Calculated properties

ordered Hf0.5Zr0.5O2 (Pc, #7), hafnium-site aluminum adjacent to hafnium-site yttrium (AlHf–YHf), polar orthorhombic phase, Hf and Zr in alternate (001) planes, charge -1, spin 1/2, about C1 symmetry, nucleus: Zr with 7 O at 2.06 to 2.33 Å, 3.62 Å from the atom with the most spin
functional: r2SCAN on HSE06 geometries
remark: this charge is never the stable one
quadrupole coupling eQVzz/h of ⁹¹Zr: -28.1 MHz
net spin on the atom (in its Voronoi cell): -0.001 electrons

amorphous gallium zinc oxide with an atomic Ga:Zn ratio of 2:1, O atom (bonded to 2 Ga and 1 Zn at 1.80 to 2.10 Å) (the higher in coupling of 2 such), quenched sample no. 7, free of defects
functional: HSE06 on r2SCAN geometries
remark: such values missed their lab check; a learned potential made the glass
quadrupole coupling C_Q of ¹⁷O: 5.18 MHz

gas-phase ion-pair formation e⁻ + SnMe3(SMe) → SnMe3⁺ + SMe⁻ + e⁻
functional: CCSD(T)//ωB97X-D3(BJ)
remark: not checked against measurements
thermochemical threshold energy at 0 K: 7.69 eV

AlN, aluminum-site technetium (TcAl), charge +1, spin 1/2, about Cs symmetry, nucleus: Al with 4 N at 1.86 to 1.95 Å, 2.93 Å from the atom with the most spin
functional: HSE06
remark: the isotropic part lacks core polarization
isotropic ²⁷Al hyperfine coupling a: 29.2 MHz
axial ²⁷Al hyperfine coupling b (A∥ = a + 2b): 2.30 MHz

hydroxylated monoclinic HfO2(-111), with 2.3 terminal OH and 2.3 bridging OH per nm², band of the O-H stretch of OH bonded to Hf (one mode per cell) at the reacting site before the step O-H* + AlMe3 → O-AlMe2* + CH4, 1.3 nm² cell
functional: GGA-PBEsol
remark: not checked against measurements
infrared intensity (per cell, field normal to the surface): 10 km/mol

amorphous indium gallium zinc oxide with an atomic ratio of In:Ga:Zn = 3:2:1, In atom (bonded to 5 O; 2.50 Å from the defect) at interstitial H (charge -1; as a hydroxyl; nearest metals In at 2.4 Å, Zn at 2.4 Å, In at 2.5 Å, Ga at 2.6 Å and In at 3.1 Å)
functional: r²SCAN
remark: not checked against measurements; a learned potential made the glass; metals trap two of the electrons, and in HSE06 such forms are almost never as stable as charge +1; without the cell's charged background, about 0.2 eV higher per unit of positive charge; with the core hole its sign may differ
initial-state In 1s binding-energy shift (relative to its element's mean in the defect-free film): 0.00 eV
initial-state In 1s binding-energy shift (relative to the same atom without the defect): 0.40 eV

ZnO, zinc-site gallium adjacent to an oxygen vacancy (GaZn–VO), net magnetization 0 μB (q = +3), 1 μB (q = +2), metastable geometry for q = +2
functional: r2SCAN + one-dimensional multiphonon theory with HSE06 coupling
remark: one charge is never the lowest (negative U); the pair isn't bound at some charges; from an extrapolated curve; near or past the s-wave limit, so it only shows fast capture; such values missed their lab check badly, and real capture can be far faster
direct multiphonon capture cross-section at 300 K (electron capture at charge +3): 6.5e-12 cm²

third transition state in the aqueous cleavage of the Sn-O bond of Sn(OH)3-OSn(OH)2CH3 (a cluster model of a tin-oxo resist) by HF2⁻, 3 further explicit waters, etchant at 1 mol/L, a path on which the metal first binds the new group; at this point: Sn-O breaks
functional: B3LYP-D4/C-PCM
Sn-O distance (bond to the leaving group): 3.081 Å
magnitude of the imaginary frequency: 69 cm-1

the reaction Al(CH3)Cl2* → Al(CH3)Cl* + Cl* on Al/Co-terminated CoAl(110) precovered with 13.2 Al per nm², 0.91 nm² cell
functional: rev-vdW-DF2
remark: the saddle has no imaginary mode on a rigid slab; a reactant or product has no intact minimum; further bonds break past the saddle
Al-Cl distance in the transition state (breaking bond): 3.81 Å
net Bader charge on the adsorbate in the transition state: -1.28 e
zero-point correction to the forward barrier: 0.00 eV

cassiterite (SnO2), tin-site iron (FeSn), spin-polarized, total moment 4 μB at charge state 0 and 5 μB at charge state -1
functional: HISS + one-dimensional multiphonon theory with HSE06 coupling
remark: other routes probably dominate; such values missed their lab check badly, and real capture can be far faster
direct multiphonon capture cross-section at 300 K (electron capture at charge 0): 2.8e-24 cm²

the reaction CH3CH(CH3)OH* → CH3CH(CH2)OH* + H* on Mo(110) precovered with 10.7 O per nm², 1.12 nm² cell
functional: RPBE//rev-vdW-DF2
remark: the layer has a lower arrangement that the search missed; the barrier may be too high, as the path starts above the reactants' lowest state
activation barrier from the adsorbed reactant: 1.88 eV
energy of the transition state less that on the clean surface, both relative to the gas: 0.77 eV

O interstitial in amorphous In-Ga-Zn-O (In:Ga:Zn = 4:2:3), at a site where it rests at charge 0 as a peroxide ion, with O bonded to In at 2.14 Å, In at 2.25 Å, In at 2.34 Å, and O bonded to In at 2.15 Å
functional: HSE06
remark: a learned potential made the glass; not checked against measurements, and a related check on crystals missed; a single hole may be bound too weakly; one site in one model; includes a lasting rearrangement of the glass
transition level below conduction band (-1/-2): 1.03 eV
transition level above valence band (-1/-2): 1.17 eV